Simulation summary

Formula	System	Functional	Result
adsorbate-free GaAs(111)A in its (2×2) phase	neutral B atom on Ga's site, in-plane supercell area 1.66 nm²	r²SCAN+rVV10	mean length of the B atom's bonds to the host (in the top atomic layer) 2.07 Å; mean length of the B atom's bonds to the host (in the third atomic layer) 2.15 Å; mean length of the B atom's bonds to the host (in the fifth atomic layer) 2.16 Å
H-covered InP(001), 2×2 reconstructed	neutral B atom on In's site, 1 H/dimer, cell area 1.39 nm²	r²SCAN+rVV10	mean length of the B atom's bonds to the host (in the second atomic layer) 2.07 Å; mean length of the B atom's bonds to the host (in the fourth atomic layer) 2.05 Å; mean length of the B atom's bonds to the host (in the sixth atomic layer) 2.08 Å; mean length of the B atom's bonds to the host (in the eighth atomic layer) 2.07 Å; mean length of the B atom's bonds to the host (in the tenth atomic layer) 2.08 Å